| compound | symmetry | system | functional | remark | work function [eV] |
|---|---|---|---|---|---|
| Ta2As3P | Cm | (010) surface, 6.7 Å film | revPBE | - | 4.45 |
| FeNiSe2 | P-3m1 | (11-20) facet, 5.4 Å thin film | r2SCAN | doubtful | 4.92 |
| CoZnTe2 | P-3m1 | (10-10) facet, 14.5 Å thin film | PBEsol | - | 4.73 |
| TaNbCN | R3m | (11-20) surface, 6.3 Å film | PBEsol | - | 3.95 |
| GaAs | - | slab cut parallel to the (110) plane, roughly 10 Å in thickness, outermost As sites occupied by N | LDA | - | 5.08 |
| BiCuSeO | P4/nmm | (100) facet, 5.9 Å thin film | PBE | - | 3.98 |
| beta-Sn3N4 | - | (0001) facet, 8.7 Å thin film | vdW-DF | - | 5.70 |
| Zr2CN | P4/mmm | (110) facet, 9.2 Å thin film | r²SCAN+SOC | - | 2.85 |
| ordered Sn0.5Ge0.5Te1.5Se0.5 | - | two-dimensional crystal | PBEsol | doubtful | 5.12 |
| TiSTe | P3m1 | two-dimensional crystal, 4-layer-thick film | LDA | doubtful | 5.39 |
| CuNiAl | I4mm | (100) facet, 7.4 Å thin film | PBE | - | 4.37 |
| ZrTa5C6 | C2/m | (100) surface, 4.8 Å film | PBE | - | 4.17 |
| CoWP | Pnma | (001) facet, 13.4 Å thin film | PBE | - | 4.35 |
| VGeSn | Fdd2 | (010) facet, 11.2 Å thin film | PBEsol | - | 4.34 |
| TaSiC2 | - | slab cut parallel to the (11-20) plane, approximately 10 Å thick, indexed in the unit cell of the ordered structure | revPBE | - | 3.90 |
| NbWGe2Si2 | Amm2 | (010) surface, 4.7 Å film | PBE | - | 4.44 |
| AlCu | R-3m | (10-10) facet, 6.4 Å thin film | PBE | - | 4.23 |
| MnP-type WP | - | (100) facet, 5.7 Å thin film | LDA | - | 5.29 |
| ordered Hf0.5Zr0.5STe | - | two-dimensional crystal | AM05 | - | 5.04 |
| Cu3Sb | - | slab cut parallel to the (100) plane, thickness: approx. 9 Å | r2SCAN | - | 4.40 |
| NiCo2SiGe | P-6m2 | (11-20) facet, 7.6 Å thin film | vdW-DF | - | 4.59 |
| TaWO4 | Cmmm | (100) facet, 3.5 Å thin film | PBE | - | 5.85 |
| NiAs-type VP | P63/mmc | (10-10) surface, 10.7 Å film | PBE | - | 4.73 |
| ordered In0.5Ga0.5S0.5Te0.5 | - | two-dimensional crystal | PBEsol+D3(BJ) | doubtful | 4.52 |